DFT results

With hybrid DFT (HSE06), we obtain for the (101) surface plane of tetragonal Ta5Nb2 (I4/mmm, No. 139) (slab thickness = 9.7 Å) a theoretical bandgap of 0.00 eV.

Calculations on Au2CuSn4 (C2/m) with HSE12 yield a theoretical bandgap of 0.00 eV.

Calculations on orthorhombic ScMo2Al2In2 (Imm2, No. 44) with PBEsol+DMFT yield a theoretical bandgap of 0.00 eV.

Calculations on the (11-20) surface plane of trigonal YAgS2 (P3m1, No. 156) (slab thickness = 10.0 Å) with r2SCAN+D3(BJ)-ATM yield a theoretical bandgap of 2.41 eV.

With DFT (r2SCAN), we obtain for the (001) surface plane of tetragonal ZrMnGe (I4/mmm, No. 139) (slab thickness = 13.5 Å) a theoretical bandgap of 0.00 eV.

With r2SCAN+D3(BJ), we obtain for orthorhombic TaNiTe2 (Pmna, No. 53) a theoretical bandgap of 0.00 eV.

With HISS, we obtain for NaNi2In2 (P-1) a theoretical bandgap of 0.00 eV.

With HSE06+D3(BJ), we obtain for monoclinic PdV2Te6 (C2/m, No. 12) a theoretical bandgap of 0.00 eV.

Calculations on the (010) surface plane of orthorhombic Rb2LiVS4 (Fddd, No. 70) (slab thickness = 13.0 Å) with hybrid DFT (HSE06) yield a theoretical bandgap of 2.29 eV.

With optPBE-vdW, we obtain for a (001) thin film of SrZn (~12 Å thick, outermost Zn replaced by Cd) a theoretical bandgap of 0.00 eV.

Calculations on ScTiNi (P-62m) with hybrid DFT (HSE06) yield a theoretical bandgap of 0.00 eV.

Calculations on KBS2 (R-3c) with HSE12s yield a theoretical bandgap of 3.85 eV.

Calculations on a (11-20) film of MgSc2Au4In (about 12 Å thick ({110} on the underlying cubic axes), with Ga for the outermost In) with DFT (r2SCAN) yield a theoretical bandgap of 0.00 eV.

With DFT (PBEsol), we obtain for monoclinic VMo3B4 (Pm, No. 6) a theoretical bandgap of 0.00 eV.

Calculations on monoclinic IrPtGe2Si2 (C2/m, No. 12) with mBEEF yield a theoretical bandgap of 0.00 eV.

With HISS+SOC, we obtain for the (001) surface plane of orthorhombic VIr2Al8 (Immm, No. 71) (slab thickness = 5.5 Å) a theoretical bandgap of 0.00 eV.